r²SCAN gives orthorhombic Pd5PtAu6 (space group Immm, No. 71) an E_f of -0.1 eV per atom.